| formula | symmetry | system | theory | remark | result |
|---|---|---|---|---|---|
| first transition state in the aqueous cleavage of the Si-O bond of SiF3-OAs(OH)2 (a cluster model of arsenic-doped oxide) by water (helped by H3PO4) | - | 3 further explicit waters, etchant at 1 mol/L, associative path; at this point: Si-O forms | B3LYP-D4/C-PCM | - | Si–O(leaving group) distance 1.599 Å; magnitude of the imaginary vibrational frequency 139 cm-1; internuclear distance of the nascent Si–O bond 2.288 Å; attack angle relative to the bond to the leaving group 81 degrees |
| gas-phase oxidative addition Ir(EtCp) + CH3CH2I → Ir(C2H5)(EtCp)I | - | - | ωB97X-D3(BJ) | - | ΔS_rxn at 298 K and 1 bar -200.8 J/(mol K); ΔZPE_rxn 6.8 kJ mol⁻¹ |
| the gas-phase dissociation Mo(C6H6)(CO)2 → Mo(C6H6)(CO) + CO | - | - | PBE0-D3(BJ)//ωB97X-D3(BJ) | not checked against measurements | bond dissociation energy at 0 K 2.22 eV |
| Si(100)-(2×1), with one H on each dimer atom, then modified (H replaced by Cl: 6.8 per nm²) | - | recoil ejection of Cl from the surface, kick along the outward normal to the Cl atom, which has 1 Cl-Si bond to the surface and is outermost, 1.18 nm² cell at 0 K, one trajectory after a recoil of 5.111 eV | r2SCAN molecular dynamics | - | maximum restoring force F_max on Cl 2.74 eV/Å; outward z-displacement of Cl at max. force 0.60 Å; zenith angle of the direction of travel as the ejected Cl clears the surface 21 degrees; E∥ of Cl as it clears the surface 0.07 eV; kinetic energy in the slab upon escape of the chlorine atom 0.35 eV; maximum substrate atom displacement at the moment of Cl escape 0.27 Å |
| vacancy-compensated Sr-doped Pca2₁ HfO2, Sr on 3.12% of cation sites and vacancies on 1.56% of O sites | - | (111) growth plane, +3% biaxial strain, disorder represented by a single quasi-random Hf31SrO63 supercell | DFT (LDA) | not checked against measurements | lattice parameter a 5.253 Å; b-axis length 5.047 Å; c-axis lattice constant 5.068 Å |
| In2O3 (cubic, Ia-3) with a substitutional Ti content of 9.5×10²⁰/cm³ (3.12% of In lattice sites) | - | charge-neutral periodic doping, site bonded to 6 oxygen atoms, cell fixed to the undoped r2SCAN lattice, dopant site symmetry 2, no spin-orbit interaction | LAK on r2SCAN geometries | the same calculation in HSE06 missed its lab check; another form is close in energy, and other methods may prefer it | shift of the absorption onset to higher energy on filling the rigid bands of the undoped host with as many electrons 1.184 eV; Drude effective mass of the dopant-free host with as many conduction electrons, modelled with rigid bands 0.392 m_0; unscreened plasma energy Ep for an equal density of conduction electrons in the frozen band structure of the undoped crystal 1.83 eV |
| 2H-WS2 | P63/mmc | complex formed by a N-on-S substitution and a N-on-S substitution, 2H polytype, at the measured lattice, charge 0, atom: W with 2 N at 2.01 Å and 4 S at 2.42 to 2.45 Å, 2.0 Å from the defect | DFT-r2SCAN | - | ground-state Bader charge of W 1.70 e; shift in the QTAIM atomic charge of W from its value in the defect-free crystal 0.32 e |
| gaseous SnEtCl3 | - | name: trichloro(ethyl)tin | ωB97M-V without VV10//ωB97X-D3(BJ) | - | dipole moment 3.61 D |
| C atom adsorbed on the Ru(0001) surface | - | - | rev-vdW-DF2 | - | net atoms-in-molecules (AIM) charge of the adsorbate -0.63 e; adsorbate-induced work function change, one adsorbate per 1.02 nm² 0.09 eV; harmonic ν_max of the adsorbate 565 cm-1 |
| orthorhombic Re2P | Pnma | r2SCAN-relaxed structure, b < a < c | r2SCAN + Boltzmann transport with a constant mean free path | not checked against measurements | Δρ⊥/ρ0 (orbital, averaged over three axes, Bλ = 100 T·nm) 1.1 %; Δρ⊥/ρ0 (orbital, averaged over three axes, Bλ = 1000 T·nm) 23 %; longitudinal Lorentz-force magnetoresistance Δρ/ρ0 (three-axis mean, B × mean free path = 100 T nm) 0.47 %; longitudinal Lorentz-force magnetoresistance Δρ/ρ0 (three-axis mean, B × mean free path = 1000 T nm) 9.3 % |
| amorphous In-Ga-Zn-O (In:Ga:Zn = 3:1:1) | - | In atom (bonded to 5 O; to 6 O without the defect; 2.46 Å from the defect) at interstitial H (charge +1; as a hydroxyl; nearest metals In at 2.5 Å, Ga at 2.6 Å, In at 2.7 Å, In at 2.7 Å and In at 2.8 Å) | DFT-r2SCAN | not checked against measurements; a learned potential made the glass; without the cell's charged background, about 0.2 eV higher per unit of positive charge; with the core hole its sign may differ | initial-state indium 1s core-electron binding energy minus its mean value in the film without defects -0.11 eV; defect-induced initial-state shift in the In 1s binding energy of the same atom 0.26 eV |
| ferroelectric LiNbO3 | R3c | Cr-on-Li substitution, using elemental reference phases for the atomic chemical potentials | rev-vdW-DF2 with HSE06 band edges | not checked against measurements | defect formation energy at mid-gap -0.64 eV; most stable charge state with the Fermi level at midgap 2 e |
| α-cristobalite SiO2(101) with 4.9 single silanols per nm² | - | N atom (in C2H8NSi; bonded to H, C and Si; accepting an H bond from O, donating an H bond to O) of the adsorbed product of the step O-SiH2(NEt2)* → O-SiH2(NHEt)* + CH2=CH2 (earlier: SiH2(NEt2)2 binds at O-H and loses NEt2 as HNEt2), coverage 0.61 per nm² | PBEsol ΔSCF on r2SCAN+rVV10 geometries | its lab check passed, but had no case like this; the product may have lower forms | N 1s BE (vs. E_vac of the adsorbate-free surface, one-point calibration to experiment) 404.45 eV |
| dissociation of adsorbed CH3CH2CH2CH into CH3CH2CH2C* and H* on Si-terminated C54 TiSi2(111) | - | - | r2SCAN+rVV10//rev-vdW-DF2 | not checked against measurements | surface reaction energy ΔE, each adsorbate in its own cell 0.10 eV |
| gaseous AlH2(SiMe3) | - | name: dihydrido(trimethylsilyl)aluminium | B2GP-PLYP-D3(BJ)//ωB97X-D3(BJ) | not checked against measurements | first vertical ionization energy 8.73 eV; adiabatic ionization energy (AIE) 7.89 eV; vertical electron affinity (VEA) 0.32 eV; EA_adiab 0.57 eV; negative-ion vertical detachment energy 1.13 eV |
| gas-phase ion-pair formation e⁻ + GaMeI2 → GaMeI⁺ + I⁻ + e⁻ | - | - | CCSD(T)//ωB97X-D3(BJ) | not checked against measurements | thermochemical threshold at 0 K 6.82 eV |
| the reaction SiHF2* → SiHF* + F* on Ru/Si-terminated CsCl-type RuSi(110) | - | - | rev-vdW-DF2 | not checked against measurements | surface reaction energy ΔE, each adsorbate in its own cell 0.96 eV |
| single Ru adatom on the Ta_0.75Al_0.25 top layer of Ta(110) | - | - | r2SCAN+rVV10 | the added element's arrangement is assumed | d_min(adatom–Ta) at the saddle point of the lowest-energy hopping path 2.33 Å; hTS of the easiest hop (zero at the clean surface's outermost atom) 1.62 Å; Bader charge at the transition state of the lowest-barrier hop -1.34 e; unsigned Hirshfeld spin moment of the adatom in the transition state for the easiest hop 0.00 μB |
| hydroxylated m-HfO2(-111) with 2.3 terminal and 2.3 bridging OH groups per nm² | - | band of the torsion of OH bonded to Hf (mixed with the motion of the slab's own bonds; one mode per cell) at the reacting site before the step O-H* + WF6 → O-WF5* + HF, cell area 1.3 nm² | r2SCAN+rVV10 | not checked against measurements; less sure, as it couples to atoms that were held | infrared band strength per cell for out-of-plane polarisation 21 km/mol |
| Al(CH3CH(CH2)CH3)(acac) adsorbed on Al-terminated θ-CuAl2(001) | - | acac: acetylacetonate | r2SCAN+rVV10//rev-vdW-DF2 | the same calculation in rev-vdW-DF2 missed its lab check | energy of formation from Al(s), CH4(g), H2O(g) and H2(g) 5.03 eV |
| zinc blende GaN with O on 12.5% of the anion sites and compensating vacancies on 4.17% of the cation sites | - | stress-free, Ga46N42O6 cell | HSE06 on r2SCAN+rVV10 geometries | this method missed its lab check | calculated energy gap (counting any defect levels) 2.5 eV |
| m-phase HfO2(001) contacted on both sides by Ti3AlC(001) | - | model's 40 Ti atoms bonded to four Al and two C in the electrode in a stack | PBEsol on r2SCAN geometries | atoms' shifts narrowly missed their lab check; one small model of the interface; the stack's own moments are left out | average Ti 2p core-level shift in the initial-state approximation, relative to the mean binding energy inside the electrode -0.13 eV; minimum Ti 2p initial-state CLS with respect to the average line position in the electrode interior -0.30 eV; maximum initial-state contribution to the Ti 2p binding-energy shift, measured from the mean line inside the electrode 0.12 eV |
| reaction Al(dmap)Cl* → AlCl* + dmap* on Al/Ni-terminated NiAl(110) | - | dmap: 1-dimethylamino-2-propoxide | r2SCAN+rVV10//rev-vdW-DF2 | the same calculation in rev-vdW-DF2 missed its lab check; DFT didn't follow the whole path | Ea from the adsorbed reactant 1.36 eV |
| SiC* dissociation to C* and Si* on the Al/Sc termination of Al3Sc(111) | - | - | harmonic transition-state theory on optB88-vdW//rev-vdW-DF2 | the same calculation in rev-vdW-DF2 missed its lab check on barriers | lg(k_fwd/s⁻¹) at 200 °C 6.7; lg(k_fwd/s⁻¹) at 300 °C 7.7; lg(k_fwd/s⁻¹) at 400 °C 8.4 |